LAK on r2SCAN geometries gives an O atom (bonded to 1 Ga and 2 Zn; to 2 Ga and 2 Zn without the defect; 3.06 Å from the defect) at an O vacancy (charge +2; the missing O was bonded to 1 Ga and 3 Zn; nearest metals Zn at 2.1 Å, Zn at 2.6 Å, Zn at 2.7 Å, Ga at 2.9 Å and In at 3.5 Å) in non-crystalline InGaZnO$_4$ (remark: such values missed their lab check; a learned potential made the glass) a ¹⁷O QCC (C_Q) of 4.34 MHz.